Calculations on Ge$_3$Sn$_3$N$_8$ (space group Pm) with r2SCAN yield a formation energy from the elements of 0.08 eV per atom.
With HSE06, we obtain for $\mathrm{Si_{Bi}}$ in a sheet of bismuth telluride (Bi$_2$Te$_3$) (7.14% Si doping) a conduction band minimum below the vacuum level of 4.83 eV.
With r2SCAN, we obtain for $\mathrm{P_{N}}$ (site 4 of 6) in Al$_3$GaIn$_2$N$_6$ (space group P3m1) (1 out of 18) an a of 3.295 angstrom, a c lattice constant of 16.20 angstrom, a mean dopant–neighbour distance over the 4 closest atoms of 2.272 angstrom and a ΔV$_{atom}$/V$_{atom}$ of 3.824 %.
With MACE-MPA-0 (machine-learned potential), we obtain for neutral $\mathrm{O_{i}}$ in cubic indium germanate (44-atom cell, chemical potentials of the pure elements) a defect formation energy of 2.01 eV.
Calculations on the (001) surface of reidite (ZrSiO4) (space group I41/a) (8.0 Å film) with MACE-MPA-0 (machine-learned potential) yield a surface energy of 0.82 J/m².
Calculations on Sr2Pd3AuGe4 (space group C222) with PBEsol yield a formation energy from the elements of -0.68 eV per atom.
Calculations on the (010) surface of Ca2SnO4 (space group Pbam) (14.5 Å film) with PBEsol yield a conduction band minimum below the vacuum level of 2.36 eV.
Calculations on an ultrathin sheet of ScHO$_2$ (space group Cmc2$_1$) (2-layer stack) with HSE06 yield a calculated bandgap energy of 5.44 eV.
With SevenNet-0 (machine-learned potential), we obtain for neutral $\mathrm{Cu_{Al}}$ in Al$_4$CuAu (space group I422) (24-atom cell, chemical potentials of the pure elements) a defect formation energy of 0.04 eV.
Calculations on a sheet of ZnCd3Se4 (space group I-42m) (5 layers) with LDA yield a conduction band minimum below the vacuum level of 5.08 eV.
With MACE-MPA-0+D3(BJ) (machine-learned potential), we obtain for neutral $\mathrm{V_{O}}$ (4-fold site) in yttrium hafnate (Y$_2$Hf$_2$O$_7$) (space group C2/m) (33-atom cell, chemical potentials of the pure elements) a defect formation energy of 6.62 eV.
With LDA, we obtain for an ultrathin sheet of MoWO$_6$ (space group Pm) (layer count 1) (remark: doubtful: it includes the strain energy of another functional's geometry) a formation energy from the elements of -2.24 eV per atom.